Computed values

Task: estimate the r²SCAN+rVV10 result for Th6RuTe2 (P-62m).
Answer: electrons per atom (filled shells, Te 5s) 1.5, band centre from the Fermi level (filled shells, Te 5s) -12.47 eV, electrons per atom (filled shells, Te 5p) 4.0 and band centre from the Fermi level (filled shells, Te 5p) -4.47 eV